Simulation summary

With a mean-field microkinetic model on RPBE//rev-vdW-DF2 (worse than guessing on published processes), we obtain for thermal ALD of Mo5Si3 on Si-terminated Mo5Si3(110) from MoF6, then SiCl4, then H2 (doses: 10 Pa for 2 s then 100 Pa for 10 s then 100 Pa for 10 s, with 5 s purges) (remark: this model missed its lab check; saturation is unsure, as dense layers rebuild the surface; no growth of Mo5Si3; that may be false, as this functional puts deposition too far uphill) a net Mo growth per cycle (100 °C) of 0.00 atoms/nm², a net Si growth per cycle (100 °C) of 0.00 atoms/nm², a net Mo growth per cycle (300 °C) of 0.00 atoms/nm², a net Si growth per cycle (300 °C) of 0.00 atoms/nm², a net Mo growth per cycle (400 °C) of -0.085 atoms/nm² and a net Si growth per cycle (400 °C) of -0.051 atoms/nm².